Computed values

r²SCAN+D3 gives cubic KCoF3 (remark: in its own antiferromagnetic order) a net spin moment of 0.00 μB per atom.

PBE+D3 gives monoclinic CuF2 (remark: in its own antiferromagnetic order) a net spin moment of 0.00 μB per atom.

B3LYP gives monoclinic Fe4Al13 a net spin moment of 0.07 μB per atom.

RPBE gives K2Mn(SO4)2·2H2O (space group P-1, no. 2) (remark: it relaxed far from the starting structure; in its own antiferromagnetic order) a net spin moment of 0.00 μB per atom.